SrNiSe3 [P63mc] was studied in r2SCAN, where its theoretical bandgap equals 0.00 eV.
Within vdW-DF3-opt1, hexagonal Cs2AgAuTe2 [P-6m2, hexagonal] is found to have a compression modulus of 30 GPa.
tetragonal CrFe2Co [I-4m2, tetragonal] (lattice fixed to that of CrFe2Rh) was studied in BEEF-vdW (remark: doubtful), where its net spin moment equals 0.84 μB per atom.
Within PBEsol, monoclinic AuCu5Sn6 [C2/m, monoclinic] is found to have a lattice parameter a of 12.44 Å, a unit cell dimension b of 4.157 Å, a c-axis length of 8.824 Å, a mass per unit volume of 8.927 g/cc, an average nearest-neighbor distance of 2.587 Å and a conventional unit cell angle β of 90.24 °.
monoclinic ordered In0.6Sc0.4N [C2/m, monoclinic] ([001] axis strained by +3%, remaining dimensions unchanged) was studied in r2SCAN, where its hole effective mass mh* harmonically averaged over directions equals 0.475 mₑ, its E(ε) − E(0) equals 12.37 meV atom⁻¹ and its σ (uniaxial, tension positive) equals 11.08 GPa.
VFe2 [Fd-3m] was studied in MACE-MPA-0 (machine-learned potential), where its compression modulus equals 145 GPa.
Sr3CaO12 [C2] was studied in r2SCAN, where its mean atomic volume equals 13.8 A^3/atom.
rhombohedral Ni2ZrSnO6 [R3, rhombohedral] (ferromagnetically ordered) was studied in r2SCAN (remark: doubtful), where its hole effective mass mh* harmonically averaged over directions equals 1.889 mₑ.
rhombohedral ordered AlP0.5As0.5 [R3m, rhombohedral] (under biaxial strain of -2.4% in the (10-10) plane) was studied in mBEEF, where its E(ε) − E(0) equals 14.25 meV atom⁻¹ and its average of the two in-plane principal stresses (tension taken as positive) equals -4.448 GPa.
Within HSE06, tetragonal RbKCdO2 [I4mm, tetragonal] (under biaxial strain of -1.5% in the (001) plane) is found to have a theoretical bandgap of 2.99 eV.
orthorhombic BeCu2SnSe4 [Ama2, orthorhombic] was studied in LDA, where its DOS near EF (about ±0.4 eV) equals 0.349 states/eV per atom.
Within PBEsol, PbB2Se4 [I422] (remark: doubtful) is found to have a hole effective mass mh* harmonically averaged over directions of 0.409 mₑ.
Within PET-OMAD-S+D3(BJ) (machine-learned potential), monoclinic ordered Al0.5Ga1.5Se2Te [Cm, monoclinic] is found to have a heat of formation of -0.44 eV per atom.
Within HSE06, tetragonal KMg4PAs2 [P4/mmm, tetragonal] (at 2 GPa) is found to have a mean atomic volume of 23.3 A^3/atom.
RaAg2SiS4 [I222] (+3.6% shear strain between [010] and [001]) was studied in HSE06, where its average nearest-neighbor distance equals 2.371 Å, its shortest Ag nearest-neighbour distance equals 2.521 Å and its longest Ag bond length in the first coordination shell equals 2.526 Å.
tetragonal CuPTe3 [P4_2/mnm, tetragonal] (under biaxial strain of -0.75% in the (001) plane) was studied in MACE-MPA-0 (machine-learned potential), where its E(ε) − E(0) equals 0.188 meV atom⁻¹ and its average of the two in-plane principal stresses (tension taken as positive) equals -0.138 GPa.
Within HSEsol, orthorhombic Fe2TlTe3 [Cmcm, orthorhombic] (up-up-down-down magnetic structure) is found to have a net spin moment of 0.00 μB per atom.
rhombohedral KCu3S2 [R-3m, rhombohedral] was studied in HSE06 (remark: doubtful: it includes the strain energy of another functional's geometry), where its heat of formation equals -0.44 eV per atom.
Within HSE06, trigonal CMn2 [P-3m1, trigonal] is found to have a net spin moment of 1.99 μB per atom.
monoclinic BaPdGa [P2_1/c, monoclinic] was studied in SevenNet-0 (machine-learned potential), where its heat of formation equals -0.69 eV per atom.
Within r2SCAN, orthorhombic CsNa2CdF5 [Immm, orthorhombic] is found to have a mass per unit volume of 4.272 g/cc, an average nearest-neighbor distance of 2.303 Å, a lattice parameter a of 4.399 Å, a unit cell dimension b of 6.195 Å, a c-axis length of 11.02 Å and a mean Na-site bond distance (CN = 7) of 2.537 Å.
zinc blende Si0.5Ge0.5 (uniaxial strain ∥ [001]: +1%) was studied in PBE0, where its theoretical bandgap equals 1.70 eV. As measured, Si0.5Ge0.5 (alloy, amorphous) has an optical gap of 1.43 eV (film, hydrogenated a-Si,Ge:H, about 50 at.% Ge, magnetron sputtered, Tauc plot).
Within PET-OMat-S (machine-learned potential), monoclinic Ba2SrIn2As4 [C2/m, monoclinic] is found to have a compression modulus of 34 GPa.
rhombohedral SrZnAsH [R-3m, rhombohedral] was studied in MACE-MPA-0 (machine-learned potential), where its C44 equals 38.27 GPa, its ν (Hill average) equals 0.211, its vL (polycrystal) equals 4.617 km s⁻¹, its aggregate shear-wave velocity VS equals 2.793 km s⁻¹ and its Debye temperature (elastic) equals 337.0 K.
Ge3Sn2C3 [P-6m2] was studied in r2SCAN+rVV10, where its mass per unit volume equals 4.802 g/cc, its average nearest-neighbor distance equals 2.168 Å, its lattice parameter a equals 3.752 Å, its c-axis length equals 13.93 Å and its mean Sn-site bond distance (CN = 3) equals 2.166 Å.
Within HSE06, monoclinic Ag2SiTe3 [Cc, monoclinic] is found to have a heat of formation of -0.17 eV per atom.
Within PET-OMat-S (machine-learned potential), trigonal Ga2Al2NAs3 [P3m1, trigonal] is found to have a mean atomic volume of 20.2 A^3/atom.
triclinic C4H15B11Br6Sn [P-1, triclinic] was studied in r2SCAN+rVV10, where its mean atomic volume equals 13.4 A^3/atom.
brownmillerite Sr2In2O5 (+1.6% equibiaxial strain in (100), other strain components zero) was studied in PBEsol, where its me* equals 0.28 mₑ.
MnPdSeS3 [Cm] was studied in LDA, where its net spin moment equals 0.41 μB per atom.
Within evGW@r2SCAN, monoclinic C8H4N2 [P2_1/c, monoclinic] (at 4.5 GPa) is found to have a theoretical Eg (direct) of 5.378 eV.
Within r2SCAN, SrCoMgGa2 [P4/mmm] is found to have a mean atomic volume of 20.5 A^3/atom.